Calculated properties

Ga2SSe, sheet; DFT-r2SCAN; calculated energy band gap: 2.64 eV
cinnabar HgTe, (10-10) slab, 15.1 Å thick film; DFT-PBE; surface energy: 0.13 J/m^2
Bi4SSeTe4 (C2/m), ultrathin sheet, 1 layer thick; MACE-MPA-0+D3(BJ) (machine-learned potential); cleavage energy: 0.43 J/m^2
Ga3AlN4 (Cmmm), C substituting for N (next to 1 Al and 5 Ga), 25% C; DFT-HSE06 (remark: doubtful); total spin moment ms of the cell: 0.021 Bohr magnetons; largest single-site spin moment (m_max): 0.007 Bohr magnetons
Cu2FeSnSe4 (I-42m), neutral C interstitial, 32-atom cell; DFT-HSE06; largest single-site spin moment (m_max): 3.439 Bohr magnetons
Ga5AlN4As2 (P3m1), Va_{As}[0] (next to 3 Al and 1 Ga), supercell of 36 atoms; DFT-PBEsol (remark: doubtful); total spin moment ms of the cell: 0.122 Bohr magnetons; largest single-site spin moment (m_max): 0.020 Bohr magnetons
zinc-blende CdSe (F-43m), (110) surface, 6.6 Å film; MS2 (remark: doubtful: it includes the strain energy of another functional's geometry); surface energy: 0.36 J/m^2
B19 TiPd, (100) slab, 11.5 Å thick film; DFT-r2SCAN; vacuum work function: 4.16 eV